Computed values

Within optB88-vdW//rev-vdW-DF2, the reaction MoOCl4* → MoOCl3* + Cl* on Si-terminated hexagonal MoSi2(10-11) (remark: this method puts whole depositions too far uphill) is found to have a surface reaction energy ΔE, each adsorbate in its own cell of -0.87 eV.
Within rev-vdW-DF2//r2SCAN+rVV10, the reaction O-H* + MoCl5 → O-MoCl4* + HCl at a full inhibitor layer of acetic acid (bound by AcOH + OH* → C2H3O2* + H2O; 4.5 per nm²), less one molecule per cell, on hydroxylated monoclinic ZrO2(-111), with 4.5 bridging OH per nm² (1.33 nm² cell) (remark: not checked against measurements) is found to have an adsorbed-product state energy with respect to the isolated reactants of -1.10 eV and a reaction energy including product desorption, relative to the separated reactants of -0.88 eV.
the Al(C2H5)2* + CoCl2* → Al(C2H5)2Cl* + CoCl* step on the (110) surface of CoAl with mixed Al/Co termination was studied in r2SCAN+rVV10//rev-vdW-DF2 (remark: this method puts whole depositions too far uphill; the energy of spin polarization is rev-vdW-DF2's; the program warned about an electronic state; the slab's lower magnetic state isn't used), where its surface reaction energy ΔE, each adsorbate in its own cell equals 0.07 eV.
Within RPBE//rev-vdW-DF2, the reaction CH3NH2* → CH2NH2* + H* on Si-terminated C49-TiSi2(021) (axes a < c < b) (remark: not checked against measurements) is found to have a surface reaction energy ΔE, each adsorbate in its own cell of -0.08 eV.
Within r2SCAN+rVV10//rev-vdW-DF2, surface decomposition of HCN* to CH* + N* on the Al termination of θ-CuAl2(001) (remark: not checked against measurements; the surface itself rearranges) is found to have a surface reaction energy ΔE, each adsorbate in its own cell of -1.69 eV.
surface decomposition of SiF3* to SiF2* + F* on the Si termination of CoSi2(111) was studied in optB88-vdW//rev-vdW-DF2 (remark: not checked against measurements), where its surface reaction energy ΔE, each adsorbate in its own cell equals 0.57 eV.
Within rev-vdW-DF2//r2SCAN+rVV10, the reaction [C4H9S]* + AlMe3 → Me* + [C4H9S]AlMe2 (AlMe3 = trimethylaluminium) at a full inhibitor layer of butanethiol (bound by BuSH → C4H9S* + ½ H2; 6.1 per nm²) on bare Cu(111) (1.48 nm² cell) (remark: not checked against measurements) is found to have a reaction energy including product desorption, relative to the separated reactants of 1.30 eV.
the surface reaction Co(CH2CHCH2)(CO)3(ads) + O(ads) → Co(CH2CHCH)(CO)3(ads) + OH(ads) on Co(0001) was studied in r2SCAN+rVV10//rev-vdW-DF2 (remark: this method puts whole depositions too far uphill; its magnetic state may differ from rev-vdW-DF2's), where its surface reaction energy ΔE, each adsorbate in its own cell equals -0.40 eV.
Within rev-vdW-DF2//r2SCAN+rVV10, the reaction [C4H12NSi]* + Ru(PhEt)(Et-chd) → [C4H12NSi]Ru(PhEt)* + Et-chd (Ru(PhEt)(Et-chd) = (1-ethyl-1,4-cyclohexadiene)(ethylbenzene)ruthenium) at a full inhibitor layer of bis(dimethylamino)dimethylsilane (bound by SiMe2(NMe2)2 + H* → SiC4H12N* + C2H7N; 0.7 per nm²) on methylated amorphous SiO2 (a model of SiOCH), with 2.8 Si-CH3 and 1.4 OH per nm² (1.45 nm² cell) (remark: not checked against measurements; one patch of a glass that a learned potential made; other bonds change too; the slab may have a lower form) is found to have a reaction energy including product desorption, relative to the separated reactants of 1.74 eV.
The reaction Si-N + NH3 → Si-NH2 + H-N of one molecule with one Si-N bond in a-SiCN:H with 39 at.% H (modeled as Si36N22C28H54) (one site selected for a low-lying product, d(Si–N) = 1.79 Å, ∠Si–N–Si = 112° and 127° involving this bond, attacked Si with 4 N neighbors, leaving N with 3 Si) was studied in PBE0-D3(BJ) on r2SCAN+rVV10 geometries (remark: the same calculation in r2SCAN+rVV10 missed its lab check on reaction energies; the glass is a bond-switching model), where its Δ_rE relative to the infinitely separated molecule and glass, negative if exoergic equals -1.15 eV.
Within HSE06-D3(BJ)//r2SCAN+rVV10, the reaction Ru(cymene)(chd) → Ru(cymene)* + chd (Ru(cymene)(chd) = (1,3-cyclohexadiene)(p-cymene)ruthenium) on NH2/NH-terminated amorphous Si3N4 (4.3 NH2/nm², 4.3 NH/nm²) (1.16 nm² supercell) (remark: not checked against measurements; its edge-sharing tetrahedra may be unusually reactive; one patch of a glass that a learned potential made; the slab has a lower form) is found to have an adsorbed-product state energy with respect to the isolated reactants of 1.75 eV, a reaction energy including product desorption, relative to the separated reactants of 2.25 eV, a ΔE_r for non-interacting reactants going to non-interacting products, with the surface annealed of 1.35 eV and an energy cost of desorbing the volatile by-product of 0.50 eV.
the dissociation of adsorbed CFO into adsorbed CO and F on W(110) was studied in r2SCAN+rVV10//rev-vdW-DF2 (remark: not checked against measurements), where its surface reaction energy ΔE, each adsorbate in its own cell equals -1.33 eV.